Compound; Space group; Case; Theory; Result
Ta₂WMoC₄; P3m1, trigonal; Nb_Ta defect (site 1 of 2), 1 out of 8; PET-MAD-S 1.6 (machine-learned potential); substitutional energy -0.17 eV
ZrCu₂Ga; P6₃/mmc, hexagonal; -; PET-OMat-S (machine-learned potential); "G_H 53.04 GPa; E_VRH 139.0 GPa; C11 190.0 GPa; C12 97.58 GPa; C13 82.84 GPa; C33 190.5 GPa"